Calculations on Ho3CBi (No. 221) with r²SCAN+rVV10 (remark: 4f moments left out) yield a magnetic moment of 0.00 μB per atom.

Calculations on PtSmSi (No. 109) with r2SCAN (remark: 4f moments left out) yield a magnetic moment of 0.00 μB per atom.